Computed values

Mo(C6H6)(CO)3* → Mo(C6H6)(CO)2* + CO* on C6H6-precovered Mo(110) (1.7 C6H6/nm²), in-plane cell area 1.75 nm²
functional: harmonic transition-state theory on r2SCAN+rVV10//rev-vdW-DF2
remark: the same calculation in rev-vdW-DF2 missed its lab check on clean surfaces' barriers; the barrier may be too high, as the path starts above the reactants' lowest state; may be too fast, as any rise to the separated fragments isn't counted
log10 k_fwd (s⁻¹) at 200 °C: 5.3
log10 k_fwd (s⁻¹) at 300 °C: 6.6
log10 k_fwd (s⁻¹) at 400 °C: 7.6
log10 of the reactive uptake coefficient at 300 °C, excluding site blocking by the layer: 0.0

Ga2O3 in the amorphous phase, Ga atom (with a share of the trapped electrons; neighbours O at 1.84, 1.88 and 1.95 Å; nearest metal Ga at 2.42 Å; 2.97 Å from the defect) at interstitial H (charge -1; as a hydroxyl; nearest metals Ga at 2.4 Å, Ga at 2.5 Å, Ga at 2.8 Å, Ga at 3.0 Å and Ga at 3.0 Å)
functional: LAK ΔSCF on r2SCAN geometries
remark: not checked against measurements; a learned potential made the glass; metals trap two of the electrons; includes a lasting rearrangement of the glass; without the cell's charged background, about 0.2 eV higher per unit of positive charge
Ga 2p binding energy relative to the average for gallium in the defect-free film: -0.07 eV

HfO2(-111) (monoclinic, hydroxylated, 2.3 terminal OH nm⁻² + 2.3 bridging OH nm⁻²), C atom (in C6H17HfN3; bonded to 3 H and N; one of 5 alike) of the adsorbed product of the step O-Hf(NMe2)3* + O → O-Hf(NMe2)2(NMeCH2)* + OH (earlier: Hf(NMe2)4 binds at O-H and loses NMe2 as HNMe2), coverage 0.76 × 10¹⁴ cm⁻²
functional: r2SCAN+rVV10
remark: the product may have lower forms
min. C-H bond distance: 1.09 Å
max. C-H bond distance: 1.10 Å
bond length d(C-N): 1.45 Å
vertical position with respect to the top non-H surface atom prior to adsorption: 4.0 Å

alpha-quartz SiO2, substitutional Sn on the Si site complexed with substitutional Al on the Si site, charge +1, spin 1, about C1 symmetry, nucleus: O with 1 Si at 1.68 Å and 1 Al at 1.79 Å, 2.76 Å from the atom with the most spin
functional: HSE06
remark: HSE06, which gave the structure, may spread the hole too far
¹⁷O A_iso: -21.6 MHz
anisotropic part b of the ¹⁷O hyperfine interaction (A∥ = a_iso + 2b): -55.7 MHz
¹⁷O CQ: -11.8 MHz
quadrupole asymmetry parameter: 0.57
Voronoi spin population of the atom: 0.727 electrons
Ns↑ − Ns↓ in the atom's PAW sphere: 0.011 electrons

diamond cubic Si, F interstitial complexed with the C interstitial, spin-polarized, total moment 1 μB at charge state 0 and 0 μB at charge state -1
functional: HISS
offset ΔQ of the potential energy curve minima for charge states 0 and -1: 0.86 amu^½ Å
largest atomic displacement between the 0 and -1 charge states: 0.06 Å

zinc-blende AlAs in F-43m, vanadium (V, which isn't a vacancy) on Al's site, net spin 2 μB at charge 0 and 3 μB at charge -1
functional: HISS
offset ΔQ of the potential energy curve minima for charge states 0 and -1: 2.20 amu^½ Å
largest atomic displacement between the 0 and -1 charge states: 0.18 Å

reaction of NH2OH with GeH(SiH3)3 in water to give Ge(ONH2)(SiH3)3 and H2, 1 mol dm⁻³ in pure water, undissociated forms, no explicit solvent
functional: DLPNO-CCSD(T)/CBS//B3LYP-D4 plus ωB97M-V/SMD solvation
remark: checked against only a few measurements
ΔG_rxn at 25 °C: 23.2 kJ/mol

CH3OH* → CH2OH* + H* on Ru(0001) precovered with 1.3 dmpd nm⁻², 1.59 nm² cell, dmpd: 2,4-dimethylpentadienyl
functional: harmonic transition-state theory on optB88-vdW//rev-vdW-DF2
remark: the same calculation in rev-vdW-DF2 missed its lab check on clean surfaces' barriers
log10 k_fwd (s⁻¹) at 200 °C: 5.3
log10 k_fwd (s⁻¹) at 300 °C: 6.5
log10 k_fwd (s⁻¹) at 400 °C: 7.3
base-10 logarithm of the per-site reverse rate constant in s⁻¹ at 300 °C and unit coverages: 4.5